Computed values

Compound & Symmetry & Case & Functional & Remark & ΔE$_f$ [eV] \\
\hline
monoclinic GeSi$_2$N$_4$ & No. 6 & neutral N vacancy (site 1 of 8), 28-site supercell, all Δμ = 0 relative to the elemental phases & PET-OMat-S (machine-learned potential) & - & 4.52 \\
rhombohedral Ni$_2$HfSrSb$_2$ & No. 160 & neutral Ni antisite on the Hf site, 24-site supercell, all Δμ = 0 relative to the elemental phases & PET-OMat-S (machine-learned potential) & - & 2.62 \\
hexagonal GeHfO$_4$ & No. 186 & neutral O vacancy (site 2 of 2), 36-site supercell, all Δμ = 0 relative to the elemental phases & PBEsol & - & 4.21 \\
Sn4As3 & R-3m & neutral Sn interstitial, 28-atom cell, Sn-rich & r2SCAN+rVV10 & doubtful: it includes the strain energy of another functional's geometry & 2.11 \\
tetragonal Zr$_2$CN & No. 123 & neutral N vacancy (site 2 of 2), 48-site supercell, all Δμ = 0 relative to the elemental phases & r2SCAN & doubtful: it includes the strain energy of another functional's geometry & 3.57 \\
WMo3S8 & Pmm2 & neutral S-on-Mo antisite (site 3 of 3), 24-atom cell, from the pure elements & SevenNet-0+D3(BJ) (machine-learned potential) & - & 5.03 \\
monoclinic ordered In$_{0.25}$Ga$_{0.25}$Al$_{0.5}$N & No. 8 & neutral Al antisite on the Ga site, 32-site supercell, all Δμ = 0 relative to the elemental phases & SevenNet-l3i5 (machine-learned potential) & - & -1.88 \\
Nb & - & neutral interstitial N atom, 32-site supercell, all Δμ = 0 relative to the elemental phases & PBE & - & -2.54 \\
hexagonal ordered Sb$_{0.5}$As$_{1.5}$In & No. 187 & neutral In antisite on the Sb site, 24-site supercell, all Δμ = 0 relative to the elemental phases & RPBE & doubtful: it includes the strain energy of another functional's geometry & -0.48 \\
InGaN2 & P-4m2 & neutral H interstitial, 32-atom cell, from the pure elements & PBE & - & 1.09 \\
cubic ordered Mg$_{0.5}$Zn$_{0.5}$Al$_2$O$_4$ & No. 216 & neutral interstitial Li atom, 28-site supercell, all Δμ = 0 relative to the elemental phases & MACE-MPA-0 (machine-learned potential) & - & 1.82 \\
trigonal ordered CrSe$_{0.5}$Te$_{0.5}$ & No. 164 & neutral Te vacancy, 32-site supercell, all Δμ = 0 relative to the elemental phases & PBE & - & 2.64 \\
β-Si$_3$N$_4$ & - & neutral N vacancy (site 1 of 2), supercell of 28 atoms, under silicon-rich conditions & PBE & - & 3.42 \\
ferroelectric TaLiO$_3$ & - & neutral Li interstitial, 40-site supercell, all Δμ = 0 relative to the elemental phases & SCAN & doubtful: it includes the strain energy of another functional's geometry & -0.09 \\
trigonal ordered W$_{0.5}$Mo$_{0.5}$S$_{1.5}$Se$_{0.5}$ & No. 156 & neutral S vacancy (site 3 of 6), 36-site supercell, all Δμ = 0 relative to the elemental phases & MACE-MPA-0+D3(BJ) (machine-learned potential) & - & 3.47 \\
In8TeSeS6 & Cm & neutral In vacancy (site 3 of 6), 32-atom cell, from the pure elements & r2SCAN & - & 3.78 \\